V4Al5 (I4/mmm)
functional: LDA
density of states within about 0.2 eV of the Fermi level: 0.660 states/eV per atom